1. rock salt Al0.75Sc0.25N with Mg on 4.17% of the cation sites and Zr on 4.17% of the cation sites, stress-free, one quasi-random Al32Sc12Zr2Mg2N48 cell: r²SCAN (remark: the same calculation in HSE06 missed its lab check) calculated band gap (counting any defect levels) 1.93 eV
2. W at the Σ9 (114)[1-10] symmetric tilt grain boundary in fcc Ir, 0.8 solute atoms per nm²: RPBE (remark: the same calculation in r2SCAN missed its lab check; a lower structure may exist) E_seg at the most stable site (reference: most stable site in bulk Ir, negative = bound) -0.35 eV
3. amorphous InGaZnO_x (In/Ga/Zn molar ratio 2/1/2), H atom (of a hydroxyl; nearest O at 0.973 and 2.12 Å; its O has Zn at 2.03 Å (which has 4 O), In at 2.08 Å (5 O)) at an O vacancy holding two H (charge +2; as one H on metal and a hydroxyl; the missing O was bonded to 2 In and 1 Zn; nearest metals In at 1.8 Å, Zn at 2.5 Å, Zn at 2.7 Å, In at 2.8 Å and Zn at 3.2 Å): HSE06 on r2SCAN geometries (remark: such values missed their lab check, which had only other elements; a learned potential made the glass; the structure isn't a minimum in HSE06; includes a lasting rearrangement of the glass) ²H NMR quadrupolar coupling parameter C_Q 0.272 MHz, EFG asymmetry parameter η 0.08
4. fcc nickel, chromium-vacancy complex (V_{Ni}–Cr_{Ni}), at the global minimum of its migration energy profile: PBEsol (remark: a rival form or path lies close; the same calculation in RPBE missed its lab check) trace of the relaxation volume tensor -3.3 Å³
5. alpha-quartz silicon dioxide, interstitial sodium next to gallium substituting for silicon (Na_{i}–Ga_{Si}), charge +1, spin 1/2, about C1 symmetry, nucleus: Ga with 4 O at 1.75 to 1.97 Å, part of the defect, 1.97 Å from the atom with the most spin: PBEsol on HSE06 geometries (remark: HSE06, which gave the structure, may spread the hole too far) nuclear quadrupole coupling constant (NQCC) of gallium-69 47.9 MHz, N↑ − N↓ in the atom's Voronoi cell -0.007 electrons
6. dissociation of adsorbed TiBr4 into TiBr3* and Br* on Al-terminated Al3Ti(110) bearing 7.1 CH3 per nm², supercell area of 1.4 nm²: harmonic transition-state theory on RPBE//rev-vdW-DF2 (remark: an adsorbed state may be short-lived; the layer has a lower arrangement that the search missed; the search may have missed a lower arrangement of the layer; the layer is metastable; getting through the layer probably has a higher barrier; may be too fast, as any rise to the separated fragments isn't counted; the reactant is unbound in this method, so this means little) decadic logarithm of the forward rate coefficient in s⁻¹ at 200 °C -25.5, decadic logarithm of the forward rate coefficient in s⁻¹ at 300 °C -19.0, decadic logarithm of the forward rate coefficient in s⁻¹ at 400 °C -14.5
7. CH3CHCH* dissociation to CH3CCH* + H* at the (100) surface of rhodium: rev-vdW-DF2 transition-state C–H bond length for the bond being broken 1.47 Å, magnitude of the imaginary vibrational wavenumber at the saddle point, slab kept rigid 627 cm^-1, net atomic Bader charges summed over the adsorbate in the transition state -0.26 e, ZPE difference between transition state and initial state -0.08 eV
8. elementary step HCOOH* → HCO* + OH* over Ru(10-15) at a (Cp) precoverage of 1.8 per nm², supercell area of 1.69 nm²: optB88-vdW//rev-vdW-DF2 (remark: not checked against measurements) ΔE_rxn (species adsorbed separately) -1.01 eV
9. normal Hf-O bond near the interface of a-HfO2 on a MoS2 monolayer, 2.1 Å into the amorphous HfO2 from interface 1, total charge 0, reaction: Hf-O + HF → Hf-F + H-O: HISS (remark: one path at one site in one model; the start was held apart, and is no minimum; not checked against measurements) reaction energy, ΔE -1.41 eV
10. the gas-phase ligand exchange HfH2(CH3O)2 + AlH3 → HfH3(CH3O) + AlH2(CH3O): transition-state theory with Eckart tunneling on CCSD(T)//ωB97X-D3(BJ) (remark: not checked against measurements; in ωB97M-V at 300 °C it's limited by the products' separation, so only an upper bound; overstated, as the saddle lies below the reactants; the pair may be trapped as a complex; its basis overbinds saddles with such heavy atoms, so the barrier is probably too low) common logarithm of the high-pressure limiting rate coefficient in cm³ molecule⁻¹ s⁻¹ at 100 °C -19.6, common logarithm of the high-pressure limiting rate coefficient in cm³ molecule⁻¹ s⁻¹ at 200 °C -17.3, common logarithm of the high-pressure limiting rate coefficient in cm³ molecule⁻¹ s⁻¹ at 300 °C -15.8, common logarithm of the high-pressure limiting rate coefficient in cm³ molecule⁻¹ s⁻¹ at 400 °C -14.7
11. 3C-SiC (F-43m), Al on Si's site next to B on C's site, 3C polytype, charge -1, spin 1/2, about C3v symmetry, nucleus: C with 4 Si at 1.87 to 1.91 Å, 2.98 Å from the atom with the most spin, mean of 3 alike: r2SCAN on HSE06 geometries (remark: in a test radical the isotropic part was over 25% off the all-electron value) ¹³C isotropic hyperfine parameter a_iso 21.3 MHz, b(¹³C) (where A∥ = a + 2b) 4.99 MHz
12. amorphous InGaZnO_x (In/Ga/Zn molar ratio 1/1/4), H atom (neighbours Ga at 1.61 Å (which has 3 O), Zn at 1.80 Å (3 O); nearest O at 2.78 and 2.81 Å) at an O vacancy holding one H (charge -1; as H on metal; the missing O was bonded to 1 In, 1 Ga and 2 Zn; nearest metals Ga at 1.9 Å, Zn at 2.1 Å, In at 2.4 Å, Zn at 2.6 Å and In at 3.3 Å): HSE06 on r2SCAN geometries (remark: such values missed their lab check, which had only other elements; a learned potential made the glass; it may ionize in a larger cell; metals trap two of the electrons, and in HSE06 such forms are almost never as stable as charge +1) ²H NMR quadrupolar coupling parameter C_Q 0.071 MHz, EFG asymmetry parameter η 0.34
13. wurtzite AlN (P63mc), Sr on Al's site, charge 0, spin 1/2, about Cs symmetry, nucleus: Al with 4 N at 1.87 to 1.90 Å, 3.19 Å from the atom with the most spin: HSE06 (remark: the isotropic part lacks core polarization) smallest-magnitude principal value of the ²⁷Al hyperfine tensor 0.59 MHz, aluminum-27 A-tensor principal value ranked second by magnitude 0.73 MHz, largest-magnitude principal value of the ²⁷Al hyperfine tensor 2.82 MHz
14. balanced reaction W(CH3)6(g) + 3 CH3CH(CH3)OH(g) ⟶ W(s) + 6 CH4(g) + 3 CH3C(CH3)O(g): CCSD(T) with measured sublimation enthalpies ΔH_rxn(298 K) -5.53 eV
15. amorphous gallium-zinc oxide (1:2 Ga:Zn), O atom (of a hydroxyl; neighbours Zn at 1.92 Å (which has 4 O), Zn at 2.01 Å (4 O), Zn at 2.09 Å (5 O); H at 1.038 Å; 1.04 Å from the defect) at interstitial H (charge -1; as a hydroxyl; nearest metals Zn at 2.2 Å, Zn at 2.4 Å, Zn at 2.4 Å, Zn at 2.5 Å and Zn at 2.6 Å): r²SCAN (remark: not checked against measurements; a learned potential made the glass; metals trap two of the electrons, and in HSE06 such forms are almost never as stable as charge +1; includes a lasting rearrangement of the glass; without the cell's charged background, about 0.2 eV higher per unit of positive charge; with the core hole its sign may differ) initial-state O 1s core-level binding energy shift relative to the O average in the defect-free film 0.32 eV, initial-state chemical shift of the O 1s XPS binding energy from the same atom's defect-free value 0.43 eV
16. gaseous POCl, name: chlorooxophosphorus: binary-encounter-Bethe (BEB) theory on G0W0 levels//ωB97X-D3(BJ) (remark: not checked against measurements) total electron impact ionisation cross-section at 100 eV 7.58 Å², total electron impact ionisation cross-section at 200 eV 6.05 Å², total electron impact ionisation cross-section at 500 eV 3.56 Å², total electron impact ionisation cross-section at 1000 eV 2.15 Å²